Calculated properties

[r²SCAN] InPt2Sr2 (C2/c, monoclinic), (010) surface, 5.9 Å film: vacuum work function = 2.92 eV
[LDA] Ru5V3 (Pbam, orthorhombic), (100) surface, 13.0 Å film: vacuum work function = 4.50 eV